DFT results

RPBE gives a single Ti adatom on Nb(110) (remark: the same calculation in r2SCAN+rVV10 missed its lab check on barriers; functionals disagree on its spin) a hopping diffusion barrier in the easiest direction of 0.170 eV.
HISS gives interstitial O in cubic Y2O3 [Ia-3] (net spin 0 μB at charge 0 and 1 μB at charge -1, in a metastable form at charge 0) (remark: one charge is never the lowest (negative U)) a mass-weighted displacement ΔQ between the charge states (0/-1) of 5.77 amu^½ Å and a largest displacement of an atom between the charge states (0/-1) of 1.15 Å.
HSE06 ΔSCF on r²SCAN+rVV10 geometries gives a Cl atom (bonded to Al, and to Ge of the surface) of intact adsorbed AlMe2Cl on clean Ge(100)-p(2×2) with buckled dimers (adsorption density 0.78 nm⁻²) (remark: its lab check passed, but had no case like this; at best metastable, as a reacted form is lower) a core-level Cl 2p3/2 binding energy (from the vacuum level of the adsorbate-free surface, calibrated to one measured line) of 203.77 eV.
r²SCAN-D4/SMD//B3LYP-D4 with no outer waters gives the aqueous equilibrium [TiO(H3PO4)(H2O)4]²⁺ + H3PO4 ⇌ [Ti(H2PO4)(H3PO4)(OH)(H2O)3]²⁺ + H2O (ligand, in any protonation state: phosphate) (remark: not checked against measurements, and ωB97M-V/SMD's mean absolute error on binding constants is 9.3 log units) a log10 of the equilibrium constant at 25 °C of 6.4.
HSE06 ΔSCF predicts that an O atom (bonded to 4 Hf at 2.12 to 2.31 Å; 2.5 Å from the defect's centre; 5.2 Å into the monoclinic HfO2 from the interface) at an O vacancy (charge 0; 5.9 Å into the monoclinic HfO2 from the interface) in a stack of monoclinic HfO2(001)/amorphous SiO2 stack (remark: atoms' shifts narrowly missed their lab check; one small model of the interface) has a core-level O 1s binding-energy shift (relative to the mean line inside the monoclinic HfO2 without the defect) of 0.40 eV.
r²SCAN+rVV10 gives rock salt AlN with Be on 25% of the cation sites and Ti on 25% of the cation sites (stress-free, one quasi-random Al24Be12Ti12N48 cell) a mean Bader charge of Al of 2.54 e, a mean Bader charge of Ti of 2.09 e, a mean Bader charge of Be of 1.74 e and a mean Bader charge of N of -2.23 e.
PBEsol on HSE06 geometries predicts that an O vacancy with added Cl (charge +1; 2.5 Å into the amorphous InGaZnO4 from the interface; nearest its centre are Cl at 0.0 Å, Zn at 2.4 Å and Ga at 2.7 Å) in a stack of amorphous InGaZnO4 capped with amorphous SiO2 (remark: atoms' shifts narrowly missed their lab check; one small model of the interface; includes a wider rearrangement of the stack) has an initial-state Zn 2p binding-energy shift caused by the defect (one atom 2.4 Å from the defect's centre) of 0.66 eV, an initial-state Ga 2p binding-energy shift caused by the defect (one atom 2.7 Å from the defect's centre) of 0.51 eV, an initial-state In 3d binding-energy shift caused by the defect (one atom 2.7 Å from the defect's centre) of 0.16 eV, an initial-state In 3d binding-energy shift caused by the defect (one atom 2.8 Å from the defect's centre) of 0.37 eV, an initial-state O 1s binding-energy shift caused by the defect (one atom 2.9 Å from the defect's centre) of 0.15 eV and an initial-state O 1s binding-energy shift caused by the defect (one atom 3.0 Å from the defect's centre, the lower in value of 2 sorts there) of 0.24 eV.
transition-state theory on rev-vdW-DF2//r²SCAN+rVV10 gives the ligand transfer F* + SiCl3(CH3) → Cl* + SiFCl2(CH3), which hands Cl to a top La atom (originally bonded to 9 F) on LaF3(0001) (1.33 nm² cell) (remark: r2SCAN+rVV10 missed its lab check on barriers; other bonds change too) a log10 of the rate of crossing the barrier in s⁻¹ (from the gas at 1 Torr, per free site, 150 °C) of 1.9, a log10 of the rate of crossing the barrier in s⁻¹ (from the gas at 1 Torr, per free site, 250 °C) of 1.6 and a log10 of the rate of crossing the barrier in s⁻¹ (from the gas at 1 Torr, per free site, 350 °C) of 1.5.
harmonic transition-state theory on RPBE//rev-vdW-DF2 gives HCOOH(ads) → CHOH(ads) + O(ads) on Mo(110) at a (CH3)3CN precoverage of 2.9 nm⁻² (surface cell area 1.75 nm²) (remark: the reactant is unbound in this method, so this means little) a log10 of the forward rate constant in s⁻¹ (200 °C) of 9.8, a log10 of the forward rate constant in s⁻¹ (300 °C) of 10.4 and a log10 of the forward rate constant in s⁻¹ (400 °C) of 10.8.
PBEsol ΔSCF on HSE06 geometries gives an In atom (bonded to 6 O at 2.07 to 2.43 Å; bonded to the added O; 5.6 Å into the amorphous InGa3Zn2O8 from the other interface) at interstitial O (charge 0; 6.4 Å into the amorphous InGa3Zn2O8 from the interface) in a stack of amorphous InGa3Zn2O8 capped with amorphous Al2O3 (remark: atoms' shifts narrowly missed their lab check; one small model of the interface; includes a wider rearrangement of the stack; atoms move off their sites) a core-level In 3d binding-energy shift (relative to the same atom without the defect) of 0.09 eV, an initial-state part of the In 3d shift (relative to the same atom without the defect) of 0.10 eV and a final-state (screening) part of the In 3d shift (relative to the same atom without the defect) of -0.01 eV.
HSE06 on r²SCAN geometries gives a Ga atom (bonded to 5 O; to 4 O without the defect; 3.94 Å from the defect) at interstitial H (charge +1; as a hydroxyl; nearest metals Ga at 2.4 Å, Zn at 2.4 Å, Ga at 2.6 Å, Ga at 3.1 Å and Ga at 3.3 Å) in amorphous Ga-Zn mixed oxide with a molar Ga-to-Zn ratio of 2:1 (remark: such values missed their lab check; a learned potential made the glass) a quadrupole coupling C_Q of ⁷¹Ga of -19.1 MHz.
r²SCAN+rVV10//rev-vdW-DF2 gives NH* → H* + N* on Ir(100) (remark: the same calculation in rev-vdW-DF2 missed its lab check) an activation barrier from the adsorbed reactant of 1.22 eV.